Formula	Space group	Method	Formation energy from the elements [eV atom⁻¹]	expt.
tetragonal BaNi2P4	-	DFT-r2SCAN	-0.76	-
tetragonal Rb2SrCl4	#139	r2SCAN+rVV10	-2.48	-
BeAs	P4/nmm	r2SCAN+rVV10	0.08	-
orthorhombic Ba2CuRhN2	#47	DFT-PBEsol	-0.45	-
trigonal BiCl3	#147	r2SCAN+D4	-1.20	BiCl3 (phase not stated): formation enthalpy = -90.5 kcal/mol (298 K)
trigonal NdCdOBr3	#164	r2SCAN+rVV10	-2.09	-
trigonal Ag3O	#164	DFT-r2SCAN	0.00	-
Ac2Ge2O7	Cmc21	DFT-r2SCAN	-2.73	-
cubic K2GeH6	#225	r2SCAN+rVV10	-0.10	-
tetragonal SrInGaO4	#82	DFT-HSE06	-1.98	-
rhombohedral TlIn(BO3)2	#148	DFT-HSE06	-1.86	-
Rb2ScInO4	Pmma	DFT-r2SCAN	-2.32	-